First-principles data

TlBiCl4 (space group #65) | HSE06@PBE | calculated energy band gap 2.4 eV
CoNi2Pd2 (space group #160) | PBEsol | crystallographic density Dx 10.51 g/cc | average nearest-neighbor distance ⟨dNN⟩ 2.526 angstrom | cell parameter a 2.614 angstrom | lattice parameter c 31.17 angstrom | average distance from the Pd site to its 12 nearest neighbors 2.611 angstrom